Computed values

According to DFT (PBEsol), rhombohedral LuTl₂InCl₆ (R3, rhombohedral) has a V/N of 32.0 Å3/atom.
At the PBEsol+D4 level, orthorhombic bromine monochloride (BrCl) (Cmcm, orthorhombic) (+0.5% (100) biaxial strain) (remark: doubtful: it relaxed to a cell whose proportions differ from the given one's by over 8%) shows a V/N of 27.6 Å3/atom.
At the DFT (LDA) level, tetragonal Cr₈Al₃B (P422, tetragonal) shows a V/N of 11.5 Å3/atom.
According to DFT (PBEsol), GaSiP (R3m) has a V/N of 20.0 Å3/atom.
At the DFT (LDA) level, tetragonal Zn₂GaPN₄ (I4̄, tetragonal) (+3% (001) biaxial strain) shows a V/N of 10.6 Å3/atom.
According to PET-OMat-S (machine-learned potential), orthorhombic CoAl₂ (Cmcm, orthorhombic) has a V/N of 13.0 Å3/atom.
According to DFT (PBEsol), LaRu2SiAs (I4mm) has a V/N of 17.7 Å3/atom.
At the vdW-DF3-opt1 level, rhombohedral RbBrF₂ (R3̄m, rhombohedral) (-1.5% (0001) biaxial strain) shows a V/N of 25.9 Å3/atom.
According to DFT (PBEsol), orthorhombic Mg₂WO₅ (Cmcm, orthorhombic) has a V/N of 12.0 Å3/atom.
At the MS-B86bl level, monoclinic NbMoNi₄Si₆ (Pm, monoclinic) shows a V/N of 13.8 Å3/atom.
According to hybrid DFT (HSE06), orthorhombic CoSnPb (Ima2, orthorhombic) has a V/N of 19.0 Å3/atom.
At the r2SCAN+D3(BJ)+SOC level, 1T-HfSe2 (P-3m1) (-2.4% biaxial strain in the (0001) plane) shows a V/N of 24.2 Å3/atom.